Computed values

MACE-MPA-0 (machine-learned potential) run on K12C2TeSe in P2/m, No. 10 finished: isotropic aggregate V_S = 1.465 km/s, Θ_D (elastic) = 134.6 K
DFT (PBE) run on Sr5Ca3 in I4/mmm finished: isotropic aggregate V_S = 1.668 km/s, Θ_D (elastic) = 150.6 K
MACE-MPA-0+D3(BJ) (machine-learned potential) run on Y2Bi3SbO8Br2 in I4mm finished: isotropic aggregate V_S = 2.312 km/s, Θ_D (elastic) = 299.4 K
PET-OMat-S (machine-learned potential) run on SiGe7 in P-43m, No. 215 finished: isotropic aggregate V_S = 3.076 km/s, Θ_D (elastic) = 353.1 K